Calculated properties

compound & space group & method & plasma frequency [eV] & rms Fermi velocity [×10⁵ m/s] & resistivity times mean free path [×10⁻¹⁶ Ω m²] & lowest plasma frequency [eV] & highest plasma frequency [eV] & resistivity times mean free path along best axis [×10⁻¹⁶ Ω m²] \\
\hline
YMg14Al & Amm2 & r2SCAN meta-GGA & 4.18 & 6.16 & 19.0 & 3.23 & 4.58 & 16.1 \\